Computed values

1. 4H-SiC, S_C–V_Si, on the hexagonal site of C and the quasi-cubic site of Si, net spin 1 μB at charge -1 and 0 μB at charge -2: r²SCAN (remark: the carrier changes its orbital on the way; such barriers missed their lab check, and real ones can be far lower) classical electron trapping barrier from configuration-coordinate potential energy curves, defect charge -1 before capture 0.09 eV, Marcus activation energy for electron capture by the defect in charge state -1 0.12 eV, Marcus barrier height for hole trapping at the defect with charge -2 1.80 eV
2. m-ZrO2, Ni_Zr, net spin 1 μB at charge +1 and 2 μB at charge 0: DD-r2SCAN (remark: the same atoms are lower as another defect; the carrier changes its orbital on the way; the host also self-traps holes; from an extrapolated curve; such barriers missed their lab check, and real ones can be far lower) Eb,p (classical, CC diagram, q = 0 before capture) 0.01 eV
3. anatase TiO2 (I41/amd), Fe on Ti's site, net spin 3 μB at charge +1 and 4 μB at charge 0: DD-r2SCAN (remark: the same atoms are lower as another defect; the host also self-traps holes; from an extrapolated curve; such barriers missed their lab check, and real ones can be far lower) Eb,p (classical, CC diagram, q = 0 before capture) 0.01 eV
4. low quartz (SiO2), F_O–S_O, net spin 1 μB at charge 0 and 0 μB at charge -1, in a metastable form at charge 0: r²SCAN (remark: it has rearranged away from the named sites; one charge is never the lowest (negative U); one vibration describes it poorly; such barriers missed their lab check, and real ones can be far lower) classical electron trapping barrier from configuration-coordinate potential energy curves, defect charge 0 before capture 0.01 eV, Marcus activation energy for electron capture by the defect in charge state 0 0.03 eV
5. beta-Si3N4, V_Si–H_i, net spin 0 μB at charge -1 and 1 μB at charge -2, in a metastable form at charge -2: HSE (remark: a lower electronic state was found; one charge is never the lowest (negative U); one vibration describes it poorly; such barriers missed their lab check, and real ones can be far lower) Eb,p (classical, CC diagram, q = -2 before capture) 0.03 eV, Marcus barrier height for hole trapping at the defect with charge -2 0.00 eV
6. rutile SnO2, Zn_Sn, net spin 1 μB at charge -1 and 0 μB at charge -2: DD-r2SCAN (remark: the carrier changes its orbital on the way; such barriers missed their lab check, and real ones can be far lower) classical electron trapping barrier from configuration-coordinate potential energy curves, defect charge -1 before capture 0.09 eV, Marcus activation energy for electron capture by the defect in charge state -1 0.15 eV, Marcus barrier height for hole trapping at the defect with charge -2 0.10 eV
7. tetragonal SrTiO3, Pt_Ti, net spin 0 μB at charge 0 and 1 μB at charge -1: DD-r2SCAN (remark: depends on the cell's size; may include a distortion of the host itself; such barriers missed their lab check, and real ones can be far lower) Eb,p (classical, CC diagram, q = -1 before capture) 0.80 eV
8. bixbyite In2O3, Zn_In–H_i, on the In site with 6 O neighbours at a mean 2.19 Å, net spin 1 μB at charge +1 and 0 μB at charge 0, in a metastable form at charge 0: HSE (remark: such barriers missed their lab check, and real ones can be far lower) classical electron trapping barrier from configuration-coordinate potential energy curves, defect charge +1 before capture 0.17 eV
9. monoclinic Ga2O3, Zr_Ga–V_O, on the Ga site with 6 O neighbours at a mean 2.00 Å and the O site with 3 Ga neighbours at a mean 1.87 Å, net spin 1 μB at charge +2 and 0 μB at charge +1, in a metastable form at charge +2: DD-r2SCAN (remark: one charge is never the lowest (negative U); the pair isn't bound at some charges; the host also self-traps holes; such barriers missed their lab check, and real ones can be far lower) Eb,p (classical, CC diagram, q = +1 before capture) 0.20 eV, Marcus barrier height for hole trapping at the defect with charge +1 0.12 eV
10. baddeleyite-type HfO2, C_O–Sn_Hf, on the O site with 3 Hf neighbours at a mean 2.08 Å, net spin 0 μB at charge +2 and 1 μB at charge +1, in a metastable form at charge +2: HSE (remark: a lower electronic state was found; one charge is never the lowest (negative U); the host also self-traps holes; such barriers missed their lab check, and real ones can be far lower) Eb,p (classical, CC diagram, q = +1 before capture) 0.27 eV, Marcus barrier height for hole trapping at the defect with charge +1 0.19 eV
11. wurtzite ZnO (P63mc), N on O's site next to a vacancy of Zn, net spin 0 μB at charge +3 and 1 μB at charge +2, in a metastable form at charge +2: r²SCAN (remark: it has rearranged away from the named sites; the same atoms are lower as another defect; one charge is never the lowest (negative U); such barriers missed their lab check, and real ones can be far lower) Eb,p (classical, CC diagram, q = +2 before capture) 0.13 eV
12. alpha-quartz GeO2 (P3121), V_O, net spin 0 μB at charge +2 and 1 μB at charge +1: HISS (remark: one charge is never the lowest (negative U); one vibration describes it poorly; an unsure charge correction; the carrier changes its orbital on the way; from an extrapolated curve; such barriers missed their lab check, and real ones can be far lower) classical electron trapping barrier from configuration-coordinate potential energy curves, defect charge +2 before capture 0.38 eV
13. diamond cubic Si (Fd-3m), Ga on Si's site next to Ga on Si's site, net spin 1 μB at charge -1 and 0 μB at charge -2: HISS (remark: the pair isn't bound at some charges; from an extrapolated curve; such barriers missed their lab check, and real ones can be far lower) Eb,p (classical, CC diagram, q = -2 before capture) 1.84 eV
14. α-Al2O3 (R-3c), F_O–V_O, net spin 0 μB at charge +3 and 1 μB at charge +2, in a metastable form at charge +2: HISS (remark: the pair isn't bound at some charges; from an extrapolated curve; such barriers missed their lab check, and real ones can be far lower) classical electron trapping barrier from configuration-coordinate potential energy curves, defect charge +3 before capture 1.83 eV
15. zinc-blende ZnSe (F-43m), interstitial H, net spin 1 μB at charge 0 and 0 μB at charge -1: r²SCAN (remark: one charge is never the lowest (negative U); one vibration describes it poorly; such barriers missed their lab check, and real ones can be far lower) classical electron trapping barrier from configuration-coordinate potential energy curves, defect charge 0 before capture 0.00 eV
16. ZB InP, In_P, net spin 2 μB at charge 0 and 1 μB at charge -1: HSE (remark: from an extrapolated curve; such barriers missed their lab check, and real ones can be far lower) classical electron trapping barrier from configuration-coordinate potential energy curves, defect charge 0 before capture 0.01 eV, Eb,p (classical, CC diagram, q = -1 before capture) 0.68 eV
17. wurtzite GaN (P63mc), Al_Ga–H_i, net spin 1 μB at charge 0 and 0 μB at charge -1: HSE (remark: one charge is never the lowest (negative U); the pair isn't bound at some charges; such barriers missed their lab check, and real ones can be far lower) classical electron trapping barrier from configuration-coordinate potential energy curves, defect charge 0 before capture 0.01 eV, Marcus activation energy for electron capture by the defect in charge state 0 0.02 eV, Marcus barrier height for hole trapping at the defect with charge -1 0.18 eV
18. zircon-type HfSiO4, Si_Hf, net spin 1 μB at charge +1 and 0 μB at charge 0: DD-r2SCAN (remark: the same atoms are lower as another defect; the carrier moves to other atoms on the way, and a lower barrier may exist; such barriers missed their lab check, and real ones can be far lower) Eb,p (classical, CC diagram, q = 0 before capture) 0.04 eV, Marcus barrier height for hole trapping at the defect with charge 0 0.00 eV
19. monoclinic InGaZnO4 (P2/m), Si_Ga–Zn_Ga, with its cations ordered, net spin 1 μB at charge +1 and 0 μB at charge 0: HISS (remark: the carrier changes its orbital on the way; such barriers missed their lab check, and real ones can be far lower) classical electron trapping barrier from configuration-coordinate potential energy curves, defect charge +1 before capture 0.60 eV, Marcus activation energy for electron capture by the defect in charge state +1 0.81 eV, Marcus barrier height for hole trapping at the defect with charge 0 0.03 eV
20. cubic CaF2, La_Ca, net spin 1 μB at charge 0 and 0 μB at charge -1, in a metastable form at charge -1: HSE (remark: such barriers missed their lab check, and real ones can be far lower) classical electron trapping barrier from configuration-coordinate potential energy curves, defect charge 0 before capture 0.31 eV
21. w-AlN, Al_N, net spin 2 μB at charge +2 and 3 μB at charge +1: r²SCAN (remark: such barriers missed their lab check, and real ones can be far lower) classical electron trapping barrier from configuration-coordinate potential energy curves, defect charge +2 before capture 1.22 eV, Marcus activation energy for electron capture by the defect in charge state +2 0.54 eV, Marcus barrier height for hole trapping at the defect with charge +1 0.24 eV
22. HfZrO4 (Pc), Mg_Hf–H_i, net spin 1 μB at charge 0 and 0 μB at charge -1, in a metastable form at charge -1: r²SCAN (remark: one charge is never the lowest (negative U); the host also self-traps holes; from an extrapolated curve; such barriers missed their lab check, and real ones can be far lower) Eb,p (classical, CC diagram, q = -1 before capture) 0.10 eV, Marcus barrier height for hole trapping at the defect with charge -1 0.13 eV
23. zinc-blende SiGe (F-43m), C_Si–H_i, an ordered alloy, net spin 1 μB at charge 0 and 0 μB at charge -1, in a metastable form at charge -1: HSE (remark: the same atoms are lower as another defect; from an extrapolated curve; such barriers missed their lab check, and real ones can be far lower) Eb,p (classical, CC diagram, q = -1 before capture) 0.46 eV
24. BN (F-43m), interstitial B, net spin 1 μB at charge +2 and 0 μB at charge +1: HISS (remark: one charge is never the lowest (negative U); one vibration describes it poorly; such barriers missed their lab check, and real ones can be far lower) Eb,p (classical, CC diagram, q = +1 before capture) 0.03 eV
25. cubic GaAs, Ga_As–V_As, net spin 0 μB at charge +1 and 1 μB at charge 0, in a metastable form at charge 0: DD-r2SCAN (remark: from an extrapolated curve; such barriers missed their lab check, and real ones can be far lower) classical electron trapping barrier from configuration-coordinate potential energy curves, defect charge +1 before capture 0.01 eV
26. cubic Y2O3 (Ia-3), O_i, net spin 0 μB at charge 0 and 1 μB at charge -1, in a metastable form at charge 0: r²SCAN (remark: one charge is never the lowest (negative U); one vibration describes it poorly; the host also self-traps holes; such barriers missed their lab check, and real ones can be far lower) Eb,p (classical, CC diagram, q = -1 before capture) 0.16 eV
27. rhombohedral LaAlO3 (R-3c), vanadium (V, which isn't a vacancy) on Al's site, net spin 2 μB at charge 0 and 3 μB at charge -1: DD-r2SCAN (remark: such barriers missed their lab check, and real ones can be far lower) classical electron trapping barrier from configuration-coordinate potential energy curves, defect charge 0 before capture 0.08 eV, Marcus activation energy for electron capture by the defect in charge state 0 0.07 eV
28. sinoite (Si2N2O), Sb_Si, net spin 0 μB at charge -1 and 1 μB at charge -2: HSE (remark: one charge is never the lowest (negative U); the same atoms are lower as another defect; such barriers missed their lab check, and real ones can be far lower) classical electron trapping barrier from configuration-coordinate potential energy curves, defect charge -1 before capture 0.19 eV, Marcus activation energy for electron capture by the defect in charge state -1 0.11 eV